First-principles data

ordered Ge0.5Si0.5TiSb (space group P-4m2) | DFT (PBEsol) | electron-phonon resistivity at 300 K: 20.9 μΩ cm
Mg2GeO4 (magnesium orthogermanate) (space group Fd-3m) | r2SCAN meta-GGA | calculated smallest direct gap: 4.048 eV; vs measured: Mg2GeO4 (spinel, Fd-3m): optical gap 5.1 eV (film, spectroscopic ellipsometry)
Ga4Pt3Ba (space group P4/mmm) | DFT (PBEsol) | lowest zone-centre optic mode frequency (negative when imaginary): 52.36 cm-1 | phonon resistivity ρph perpendicular to c at T = 300 K: 19.99 μΩ cm | phonon-limited resistivity along the c axis at 300 K: 48.93 μΩ cm | electron-phonon interaction constant lambda: 0.591 | conduction-electron mean free path at 300 K: 5.282 nm
LiLuPtSn (space group F-43m) | MACE-MPA-0 (machine-learned potential) | modulus of rigidity (Hill average): 52.51 GPa | VRH-averaged elastic modulus E: 136.9 GPa | elastic stiffness c11: 153.7 GPa | elastic stiffness c12: 97.53 GPa | elastic stiffness c44: 79.73 GPa | Poisson's ratio (Hill): 0.304
PbSn2Ni3 (space group R32) | HSE12 | calculated band gap Eg: 0.00 eV
V2MgCl6 (space group C2/m) | PET-OMat-S+D3(BJ) (machine-learned potential) (remark: not the ground state; without LO-TO splitting) | highest Γ-point phonon frequency: 327 cm-1
LuY3O6 (space group P3m1) | optPBE-vdW | direction-averaged hole mass mh (harmonic mean): 0.958 mₑ
AuPd4In (space group P3m1) | HSE06 hybrid DFT | density of electronic states g(E) within roughly 0.2 eV on either side of the Fermi level: 0.542 states/eV per atom